First-principles data

PBEsol on HSE06 geometries predicts that In on Si's site next to Te on Si's site in diamond cubic Si [Fd-3m] (charge 0, spin 1/2, about C3v symmetry, nucleus: Si with 3 Si at 2.33 to 2.34 Å and 1 Te at 2.61 Å, with the most spin, mean of 3 alike) (remark: the cell is far too small for this state; the isotropic part lacks core polarization) has a Si-29 contact hyperfine constant of -7.64 MHz and an anisotropic ²⁹Si hyperfine constant b (A∥ = a + 2b) of -6.82 MHz.
PBEsol on HSE06 geometries predicts that Cr on Si's site in 3C-SiC [F-43m] (3C polytype, charge 0, spin 1, about Td symmetry, nucleus: Si with 4 C at 1.89 Å, 4.36 Å from the atom with the most spin, mean of 6 alike) (remark: the isotropic part lacks core polarization) has a Si-29 contact hyperfine constant of -0.70 MHz and an anisotropic ²⁹Si hyperfine constant b (A∥ = a + 2b) of -0.20 MHz.
DFT-HSE06 predicts that nitrogen-site selenium in beta-silicon nitride (charge -2, spin 1/2, on the N site with 3 Si at a mean 1.74 Å, about C1 symmetry, nucleus: Si with 4 N at 1.69 to 1.75 Å, 5.53 Å from the atom with the most spin) (remark: this charge is never the stable one; the isotropic part lacks core polarization) has a Si-29 contact hyperfine constant of -19.3 MHz and an anisotropic ²⁹Si hyperfine constant b (A∥ = a + 2b) of -1.01 MHz.